Calculated properties

We ran r²SCAN on Ru-99 Mossbauer data on HoRu3B2 in P6/mmm, No. 191 and found that its Ru Mössbauer isomer shift with respect to ruthenium metal is -0.16 mm/s, its quadrupole coupling eQV_zz at the Ru site is -0.53 mm/s, its V$_{zz}$(Ru) is -6.79 ×10²¹ V/m² and its (V$_{xx}$ − V$_{yy}$)/V$_{zz}$ at the Ru site is 0.76.
We ran r²SCAN on Ni$_{12}$SnB$_5$ in Immm, orthorhombic and found that its partial DOS of Ni 3d states at E$_F$ per eV and Ni atom is 0.58, its partial DOS of Sn 5s states at E$_F$ per eV and Sn atom is 0.033, its partial DOS of Sn 5p states at E$_F$ per eV and Sn atom is 0.47 and its partial DOS of B 2p states at E$_F$ per eV and B atom is 0.24.
When Na$_2$TlIrF$_8$ in Cmmm, orthorhombic is calculated with r²SCAN, the r2SCAN band gap before spin-orbit correction is 0.53 eV.
When RbKNpO$_4$ in I4mm, tetragonal is calculated with r2SCAN+U, the minimum neptunium–oxygen bond distance d$_{min}$ is 1.90 Å, the minimum rubidium–oxygen bond distance d$_{min}$ is 2.79 Å and the minimum potassium–oxygen bond distance d$_{min}$ is 2.88 Å.
We ran r2SCAN+rVV10 on AlC$_4$N$_2$H$_4$Br$_3$ in C2/c, monoclinic and found that its magnitude of the N quadrupole coupling constant is 3.29 MHz and its position of the highest-frequency peak in the nitrogen NQR spectrum is 2.82 MHz.
When Y2PoSe2 in Immm is calculated with r2SCAN+rVV10, the volume per atom is 33 Å³/atom.
When Cr$_3$NiSb$_4$ in P-3m1, trigonal is calculated with r²SCAN, the λ at the reflectance dip is 450 nm and the reflectance at the dip is 45 %.
When PdZn$_3$ in Pmmn, orthorhombic is calculated with r²SCAN, the reflectance (λ = 450 nm) is 41 %, the reflectance (λ = 550 nm) is 67 %, the reflectance (λ = 633 nm) is 75 % and the reflectance (λ = 650 nm) is 76 %.
We ran r²SCAN on Nb4SnGeB2 in P-6m2 and found that its bare intraband plasma frequency ħω_p is 3.76 eV, its smallest principal Drude plasma energy ħω_p is 3.55 eV, its lowest plasmon energy is 19.57 eV, its solar absorptivity of the opaque material is 48 %, its visible transmittance T$_{vis}$ at a film thickness of 10 nm is 26 % and its hyperbolic window width is 0.00 eV.
When SrTcF$_6$ in R-3m, rhombohedral is calculated with r²SCAN, the magnetic moment at the Tc site is 1.72 μ_B and the magnetic moment at the F site is 0.07 μ_B.
When CsK$_2$LiBr$_4$ in Cmcm, orthorhombic is calculated with r2SCAN+rVV10 shifted to the HSE06 gap, the RI at 589 nm (along a) is 1.66, the b-axis refractive index at 589 nm is 1.66 and the refractive index at 589 nm for light polarized along c is 1.65.
When TaFeRuGe in F-43m, cubic is calculated with r²SCAN, the plasma frequency ω$_p$ is 2.64 eV, the rms Fermi velocity ⟨v_F²⟩^(1/2) is 3.59 ×10⁵ m/s and the ρ$_0$ × λ is 26.1 ×10⁻¹⁶ Ω m².